First-principles data

We ran r²SCAN on the 121Sb Mössbauer spectrum of PtSbS (P213) and found that its isomer shift against InSb (Sb) is -1.75 mm/s, its quadrupole coupling (Sb) is -12.73 mm/s, its field gradient Vzz (Sb) is 29.0 ×10²¹ V/m² and its field gradient's asymmetry (Sb) is 0.00. We ran r2SCAN+rVV10 on the 121Sb Mössbauer spectrum of Ag2MnSbSe4 (Pmn21) and found that its isomer shift against InSb (Sb) is -4.50 mm/s, its quadrupole coupling (Sb) is -0.61 mm/s, its field gradient Vzz (Sb) is 1.39 ×10²¹ V/m² and its field gradient's asymmetry (Sb) is 0.12. When the Mössbauer signal from 121Sb nuclei in Pt5ScSb (P4/mmm, tetragonal) is calculated with r²SCAN, the isomer shift against InSb (Sb) is 2.67 mm/s, the quadrupole coupling (Sb) is 0.17 mm/s, the field gradient Vzz (Sb) is -0.40 ×10²¹ V/m² and the field gradient's asymmetry (Sb) is 0.00. When the Mössbauer signal from 121Sb nuclei in Ni2Sb (P4/nmm, tetragonal) is calculated with r²SCAN, the isomer shift against InSb (Sb) is 1.58 mm/s, the quadrupole coupling (Sb) is 3.14 mm/s, the field gradient Vzz (Sb) is -7.17 ×10²¹ V/m² and the field gradient's asymmetry (Sb) is 0.00. When the Mössbauer signal from 121Sb nuclei in Pt3Sb2 (P-3m1, trigonal) is calculated with r²SCAN, the isomer shift against InSb (Sb) is -0.36 mm/s, the quadrupole coupling (Sb) is -7.00 mm/s, the field gradient Vzz (Sb) is 16.0 ×10²¹ V/m² and the field gradient's asymmetry (Sb) is 0.00. When the Mössbauer signal from 121Sb nuclei in SrBa2SbN (P4/mmm, tetragonal) is calculated with r2SCAN+rVV10, the isomer shift against InSb (Sb) is 1.31 mm/s, the quadrupole coupling (Sb) is 3.58 mm/s, the field gradient Vzz (Sb) is -8.16 ×10²¹ V/m² and the field gradient's asymmetry (Sb) is 0.00. When the 121Sb Mössbauer spectrum of LaMgPd4Sb2 (R-3m) is calculated with r²SCAN, the isomer shift against InSb (Sb) is 1.85 mm/s, the quadrupole coupling (Sb) is 1.25 mm/s, the field gradient Vzz (Sb) is -2.86 ×10²¹ V/m² and the field gradient's asymmetry (Sb) is 0.00. When the 121Sb Mössbauer spectrum of PbSb2O6-type SrSb2O6 (P-31m) is calculated with r²SCAN, the isomer shift against InSb (Sb) is 7.99 mm/s, the quadrupole coupling (Sb) is -1.75 mm/s, the field gradient Vzz (Sb) is 4.00 ×10²¹ V/m² and the field gradient's asymmetry (Sb) is 0.00.